compound  space group  system  theory  remark  specific surface energy [J m⁻²]
NaFeAs (100) surface  P4/nmm  5.8 Å slab  DFT (r2SCAN)  doubtful: it includes the strain energy of another functional's geometry  1.09
Fe3MnPtNi (110) surface  P4mm  7.2 Å slab  SevenNet-0 (machine-learned potential)  -  1.62
PtPd (110) surface  I4_1/amd  5.6 Å slab  EAM (force field)  -  2.17
2H-AlP (10-10) surface  -  6.7 Å slab  DFT (PBEsol)  -  0.89
Bi2O2Te  I4/mmm  (101) surface, 3.8 Å film  PBE+D4  doubtful: it includes the strain energy of another functional's geometry  0.64
ZrTi2N3  P-3m1  (10-10) surface, 10.7 Å film  SevenNet-0 (machine-learned potential)  -  2.14
ordered Ba0.1Sr0.1Ca0.8 (110) surface  P4/m  18.6 Å slab  DFT (PBEsol)  -  0.57
Ti4CN (100) surface  I-4m2  6.2 Å slab  DFT (LDA)  doubtful: it includes the strain energy of another functional's geometry  2.27
AuCu3-type YIn3 (111) surface  -  5.4 Å slab  DFT (LDA)  doubtful: it includes the strain energy of another functional's geometry  0.96
Zr2CN  R-3m  (11-20) surface, 9.8 Å film  DFT (r2SCAN)  doubtful: it includes the strain energy of another functional's geometry  3.22
ScGaO3  C2/m  (100) surface, 6.3 Å film  MACE-MPA-0+D3(BJ) (machine-learned potential)  -  0.78
rutile WO2  P42/mnm  (100) surface, 12.4 Å film  DFT (PBEsol)  -  1.85